Formula	Case	Theory	Remark	Energy of the final state relative to the neutral passivated site alone and HF in the gas [eV]	Reaction energy from separated reactants to separated products [eV]
a Si dangling bond (backed by two Si and one O) near the interface of HfSiO4 on Si(001)	0.6 Å into the Si from interface 2, the lower (001) face of Si against HfSiO4, total charge 0, reaction: Si-H + HF → Si-F + H2	HISS	one path at one site in one model; an end point may not be fully relaxed; not checked against measurements	-0.90	-1.11